- Ti5Te4 (space group I4/m), (101) surface, 10.3 Å film: vdW-DF3-opt1 work function 3.9 eV
- Mo$_5$NbW$_6$ (space group Immm), (001) surface, 6.7 Å thick film: HSE06 work function 4.8 eV
- In$_2$PtSc (space group Cmcm), (001) surface, 7.6 Å thick film: r2SCAN+SOC work function 4.0 eV
- ZrCoSi (space group Pnma), (001) surface, 17.6 Å film: HSE06 work function 3.3 eV
- CdHg$_2$Te$_3$ (space group F222), (110) surface, 7.5 Å thick film: HSE06 (remark: doubtful) work function 4.6 eV
- IrSiY$_2$ (space group Amm2), (010) surface, 10.3 Å thick film: HSE06 work function 3.6 eV
- Se$_2$Te$_2$TiZr (space group P2/m), atomically thin sheet, 2-layer stack: r2SCAN+SOC work function 5.1 eV
- La$_2$Pd$_2$Te (space group P4/mbm), (100) surface, 7.8 Å thick film: PBEsol work function 2.8 eV
- MoTa$_3$W$_2$ (space group Cmmm), (010) surface, 6.8 Å thick film: AM05 work function 4.4 eV
- Cu2VS4, As substituting for S in a sheet, 1 in 16: BEEF-vdW (remark: doubtful) work function 6.1 eV
- BPt$_2$, thin (010)-oriented layer, ~8 Å thick, outermost Pt replaced by Ni: LDA work function 5.0 eV
- Au6Ag2Ge (space group Cmmm), (010) surface, 21.1 Å film: HSE06 work function 4.8 eV
- PtS$_4$V (space group C2/m), atomically thin sheet, 1L nanosheet: LDA work function 6.0 eV
- Al$_4$CaNi$_2$Sc (space group Amm2), (010) surface, 4.0 Å thick film: PBEsol work function 3.6 eV
- Ca$_3$Sr$_4$, thin (110)-oriented layer, roughly 10 Å in thickness, a {110} face of the cubic parent, outermost calcium substituted with scandium: HSE06 work function 2.7 eV
- Hf2NiGeSi, (010) film, about 8 Å thick (on the ordered crystal's own axes), with V for the outermost Ge: r²SCAN work function 4.1 eV
- GeS$_2$Sc$_3$ (space group P$\bar{3}$m1), (11$\bar{2}$0) surface, 3.7 Å thick film: HSE12+SOC work function 3.4 eV
- CoIrRu$_2$ (space group P$\bar{6}$m2), (11$\bar{2}$0) surface, 6.7 Å thick film: r²SCAN work function 4.5 eV
- TeZr$_2$ (space group C2/m), (100) surface, 7.6 Å thick film: r2SCAN+D3(BJ) work function 4.0 eV
- C$_3$Mo$_4$ (space group R3m), (11$\bar{2}$0) surface, 4.5 Å thick film: r2SCAN+SOC work function 4.2 eV
- As$_5$PSc$_6$ (space group C2/m), (010) surface, 17.1 Å thick film: LDA work function 4.4 eV
- Nb$_2$Ta (space group I4/mmm), (001) surface, 9.8 Å thick film: PBEsol work function 3.7 eV
- Ti3Pd3Ge2Si, (10-10) film, about 11 Å thick (on the ordered crystal's own axes), with Pt for the outermost Ge: HSE06 (remark: doubtful) work function 4.2 eV
- TaNbW2 (space group P4/mmm), (110) surface, 4.5 Å film: HSEsol+SOC work function 4.8 eV
- Ag$_3$CaGa$_3$ (space group P2$_1$/m), (010) surface, 10.9 Å thick film: HSE12s work function 3.8 eV
- MgRh2Bi4 (space group R-3m), (10-11) surface, 11.6 Å film: PBEsol work function 4.1 eV
- RbIF (space group I4/mmm), (001) surface, 10.3 Å film: HISS+SOC (remark: doubtful) work function 7.2 eV
- C$_4$Ta$_2$TiW, thin (100)-oriented layer, ~9 Å thick, outermost Ti replaced by V: HSE06 work function 3.7 eV
- Ge$_2$NiY (space group Cmcm), (001) surface, 4.1 Å thick film: PBEsol work function 4.4 eV
- CuGaZn$_3$ (space group Cmcm), (100) surface, 6.4 Å thick film: PBEsol work function 4.6 eV
- Ca2LaGa6 (space group P6/mmm), (10-10) surface, 6.4 Å film: r²SCAN work function 3.9 eV
- Bi$_2$InTi$_5$ (space group I4/mcm), (101) surface, 12.0 Å thick film: LDA work function 4.1 eV